Calculations on La2Pd4InSb3 (P-4m2) with HSE06 yield a computed E_g (with SOC) of 0.00 eV.